{"formula": "reaction MoO2F2(g) + 8/3 BH3(g) → Mo(s) + 2/3 BF3(g) + 2 BH2OH(g) + H2(g)", "xc": "ωB97M-V with measured sublimation enthalpies", "remark": "this method missed its lab check", "ΔHr at 298 K [eV]": -6.78}